r2SCAN+rVV10 gives a free-standing (110) film of 5 cation layers cut from polar orthorhombic (Pmn21) HfO2 (indexed on a 3.4 × 5.1 × 3.8 Å cell, bare) (remark: not checked against measurements; the k-mesh can miss a band edge) an IP (average of both sides) of 6.86 eV, an electron affinity referenced to the mean vacuum level of the two surfaces of 2.82 eV and a calculated VBM–CBM gap (counting any surface states) of 4.04 eV. one-shot HSE06 on r2SCAN+rVV10 orbitals and geometries predicts that an isolated ZnO(10-10) slab of 6 cation planes built from the P6_3mc wurtzite phase (2×1 cell, with 1 × (O replaced by 2 F) on each face per 34 Å² cell) (remark: this method missed its lab check; the k-mesh can miss a band edge) has an ionisation potential from the bulk valence band maximum averaged over the two faces of 8.12 eV. HSE06 (relaxed in HSE06) predicts that Cl on O's site in amorphous In-Ga-Zn oxide (In:Ga:Zn = 5:1:6) (at an O site originally bonded to In at 2.14 Å, In at 2.20 Å, In at 2.21 Å) (remark: a learned potential made the glass; not checked against measurements; one site in one model) has a reaction energy ΔE for V_O (charge 0) + ½Cl2 → filled site (charge +1) with E_F at the conduction band minimum (negative if favourable) of -1.63 eV and a reaction energy ΔE for V_O (charge +2) + ½Cl2 → filled site (charge +1) with E_F at the conduction band minimum (negative if favourable) of -1.37 eV. LAK on r2SCAN geometries gives an O atom (bonded to 3 In and 1 Zn; 3.23 Å from the defect) at an O vacancy (charge +2; the missing O was bonded to 2 In and 1 Zn; nearest metals In at 2.2 Å, In at 2.4 Å, Zn at 2.6 Å, Zn at 3.7 Å and Zn at 3.7 Å) in low-density a-InGaZnO4 model with ρ = 5.53 g·cm⁻³ (remark: such values missed their lab check; a learned potential made the glass) an electric quadrupole coupling constant C_Q of the O-17 nucleus of -0.94 MHz. ωB97M-V without VV10//ωB97X-D3(BJ) gives gaseous ZnEt(nBu) (name: butyl(ethyl)zinc) an electric dipole moment of 0.24 D. r2SCAN-D4/SMD//B3LYP-D4 gives the Si-N cleavage reaction in silicon nitride wet etching by aqueous HF2⁻ (model cluster Si(NH2)F2-NH2) (explicit solvation by 3 further H2O, 1 mol dm⁻³ etchant, by an associative mechanism) (remark: this method missed its lab check; the change with temperature is unreliable; ωB97M-V's Si-N barriers are far below those from measured etch rates) a per-bond log10 TST rate (rate in s⁻¹) for 1 M etchant at T = 80 °C of 6.2. ωB97M-V/SMD//B3LYP-D4 gives the aqueous cleavage of the Ge-Ge bond of Ge(GeH3)(OH)2-GeH3 (a cluster model of germanium) by HF with HCl (3 more waters included explicitly, 1 mol dm⁻³ etchant with its components already associated, proceeds associatively) (remark: this method missed its lab check) a relative Gibbs energy of the post-reaction complex (25 °C, separated reactants as zero) of -15.9 kJ mol⁻¹. HSE06 gives interstitial H near the interface of nitrided SiO2 on the polar faces of 4H-SiC (1.1 Å into the amorphous SiO2 from interface 1, the Si face, (0001), of 4H-SiC against nitrided SiO2, bonded to 1 C at charge +2, bonded to 1 Si at charge -1) (remark: one site in one model; this method missed its lab check) a C-13 A_iso for the atom with the most unpaired spin in the +2 charge state of 71.4 MHz. r2SCAN on HSE06 geometries gives N on the O site paired with C on the O site (NO–CO) in alpha-Al2O3 (R-3c) (0 charge state, S = 1/2, symmetry close to C1) a total net spin on aluminum atoms of 0.13 electrons, a total net spin on carbon atoms of 0.62 electrons, a total net spin on nitrogen atoms of 0.08 electrons and a total net spin on oxygen atoms of 0.16 electrons. r2SCAN molecular dynamics gives the recoil ejection of Cl from the surface of initially bare Cu(110), then modified (added Cl: 8.4 per nm²) (kick along the outward normal to the Cl atom, which has 2 Cl-Cu bonds to the surface and is outermost, 0.72 nm² cell at 0 K) (remark: this method missed its lab check on differences between elements' cohesive energies) a threshold energy for recoil ejection of 3.86 eV and a ratio of threshold recoil energy to frozen-atom removal energy of 1.10. harmonic transition-state theory on optB88-vdW//rev-vdW-DF2 predicts that the reaction C2H2* → 2 CH* on Ir(111) precovered with 16.5 Si per nm² (1.03 nm² cell) (remark: the same calculation in rev-vdW-DF2 missed its lab check on clean surfaces' barriers; the layer has a lower arrangement that the search missed; the surface itself rearranges; the layer is metastable) has a log10 of the reactive sticking coefficient at 300 °C of 0.0. rev-vdW-DF2 predicts that the band of the antisymmetric Mo-Cl stretch of Cl bonded to Mo (the higher in wavenumber of 2 such; one mode per cell) at the reacting site after the step Si-H* + MoCl5 → Si-MoCl4* + HCl on Si(100)-(2×1), with one H on each dimer atom (1.2 nm² cell) (remark: the product may have lower forms) has a harmonic wavenumber of 408 1/cm. optB88-vdW//rev-vdW-DF2 predicts that the surface reaction NCH2CHN_ads → CH2CHN_ads + N_ads on NiAl(110), Al/Ni termination (remark: the same calculation in rev-vdW-DF2 missed its lab check) has a reaction barrier measured from the adsorbed reactant of 1.37 eV. ωB97M-V//ωB97X-D3(BJ) predicts that gaseous MoCl(NCMe) (name: (acetonitrile)chloromolybdenum) (remark: not checked against measurements; spin-contaminated) has a vertical detachment energy (VDE) of the anion of 1.70 eV. HISS + one-dimensional multiphonon theory with HSE06 coupling predicts that an O vacancy paired with an O vacancy (VO–VO) in bixbyite In2O3 (M_tot = 1 μ_B at q = +3, M_tot = 0 μ_B at q = +2, metastable state at q = +3) (remark: one charge is never the lowest (negative U); the pair isn't bound at some charges; from an extrapolated curve; such values missed their lab check badly, and real capture can be far faster) has a direct nonradiative multiphonon electron capture cross section at T = 300 K, initial charge state +3 of 4.5e-16 cm². harmonic transition-state theory on RPBE//rev-vdW-DF2 gives Al(CH3)F* → Al(CH3)* + F* on Mo(111) a log₁₀ of the forward rate constant k_f (s⁻¹) at 200 °C of 7.9, a log₁₀ of the forward rate constant k_f (s⁻¹) at 300 °C of 8.8, a log₁₀ of the forward rate constant k_f (s⁻¹) at 400 °C of 9.4 and a common logarithm of the rate constant of the back reaction in s⁻¹ per site, at 300 °C and unit coverages of 10.0.